Calculated properties

Formula, Symmetry, System, Functional, Remark, Result
Mg4NiZn, Fmmm, -, optB88-vdW, -, density of states within about 0.4 eV of the Fermi level 0.413 states/eV per atom
ordered Sn0.1875Ge0.8125, Cm, "neutral Ge vacancy (site 7 of 13), 48 atoms/cell", HSE06, doubtful: a label or description may not fit the structure that was computed, density of states within about 0.4 eV of the Fermi level 0.134 states/eV per atom
Sc4PdCu2Ga, R-3m, "neutral Cu-on-Pd antisite defect, 32 atoms/cell", PBEsol, -, density of states within about 0.4 eV of the Fermi level 0.761 states/eV per atom
VInF3 (110) surface, C2/m, 11.1 Å thick, HSE06, -, work function 3.89 eV
HfGaAl, P4/nmm, -, r2SCAN, -, density of states within about 0.2 eV of the Fermi level 0.362 states/eV per atom
LiCaSb, Pnma, -, WC, -, volume 24.0 Å³ per atom
Ti2NbSn, P42/mmc, -, OFR2, -, density of states within about 0.4 eV of the Fermi level 1.373 states/eV per atom
ScTi2Co3, P4/mmm, "(101) surface, 11.3 Å film", r²SCAN+rVV10, doubtful, work function 3.64 eV
Cd4SSe3, C2/m, -, r2SCAN, -, lattice constant a 13.20 Å; lattice constant b 3.979 Å; lattice constant c 6.898 Å
ordered In0.25Ga0.75Te0.25Se0.75, Cm, -, PBEsol+D3(BJ), -, electron effective mass 0.11 electron masses
MnCoGe, P63/mmc, -, PBEsol+DMFT, -, calculated band gap 0.00 eV
Ca3ZrPd4, P4/mmm, "(110) surface, 7.2 Å film", r2SCAN, -, surface energy 0.93 J/m²